Computed values

We ran ωB97X-D3(BJ) on gaseous HfCl(OH) (name: chloro(hydroxo)hafnium) and found that its zero-point energy is 0.375 eV.
When the reaction Ru(O)H(g) + e⁻ → RuO⁺(g) + H(g) + 2e⁻ is calculated with r2SCAN-D4//ωB97X-D3(BJ) (remark: not checked against measurements; a ground state's spin is unsure), the thermochemical threshold energy at 0 K is 11.95 eV.